Q: What does HISS give for interstitial H near the interface of SiO2 on relaxed Si0.25Ge0.75(001) (5.7 Å into the amorphous SiO2 from interface 2, bonded to 1 O at charge +1, bonded to 1 Si at charge -1) (remark: one site in one model; one charge is only metastable; its depth differs with its charge; the same calculation in HSE06 missed its lab check)?
A: The thermodynamic charge transition level ε(0/-1) referenced to the Si0.25Ge0.75 valence band maximum is -0.20 eV.